An In atom (bonded to 5 O; 3.69 Å from the defect) at interstitial H (charge +1; as a hydroxyl; nearest metals Zn at 2.3 Å, In at 2.5 Å, Zn at 2.8 Å, In at 2.9 Å and Zn at 3.1 Å) in melt-quenched amorphous InGaZnO₄ (quench rate 270 K/ps) was studied in HSE06 on r²SCAN geometries (remark: such values missed their lab check, which had only other elements; a learned potential made the glass), where its ¹¹⁵In quadrupole coupling C_Q (eQV_zz/h) equals 200 MHz.